Calculated properties

Within r2SCAN+rVV10, antipolar Pbca-ZrO2 with 12.5% of the host cations replaced by lanthanum and 3.12% of the oxygen sites left vacant to compensate (clamped to the polar phase's (001) plane at -2% biaxial strain, in its own lowest orientation, one quasi-random Zr28La4O62 cell) (remark: not checked against measurements) is found to have a relative phase energy with the monoclinic film taken as zero of -48.1 meV per formula unit.

Within r2SCAN+rVV10, polar orthorhombic (Pca21) Hf0.5Zr0.5O2 with Ga on 12.5% of the cation sites and compensating vacancies on 3.12% of the O sites (clamped to the polar phase's (111) plane at -2% biaxial strain, in its own lowest orientation, one quasi-random Hf14Zr14Ga4O62 cell) (remark: not checked against measurements; the monoclinic phase is strongly distorted; the best-oriented polar phase is strongly distorted) is found to have a relative phase energy with the monoclinic film taken as zero of 8.6 meV per formula unit.

antipolar Pbca-Hf0.5Zr0.5O2 with 12.5% of the host cations replaced by aluminum and 3.12% of the oxygen sites left vacant to compensate (clamped to the polar phase's (001) plane at +2% biaxial strain, in its own lowest orientation, one quasi-random Hf14Zr14Al4O62 cell) was studied in DFT-PBEsol (remark: not checked against measurements), where its relative phase energy with the monoclinic film taken as zero equals 94.7 meV per formula unit.

Within r2SCAN+rVV10, antipolar Pbca-ZrO2 with 6.25% of the host cations replaced by calcium and 3.12% of the oxygen sites left vacant to compensate (clamped to the polar phase's (001) plane at -2% biaxial strain, in its own lowest orientation, one quasi-random Zr30Ca2O62 cell) (remark: not checked against measurements; the monoclinic phase is strongly distorted) is found to have a relative phase energy with the monoclinic film taken as zero of -47.5 meV per formula unit.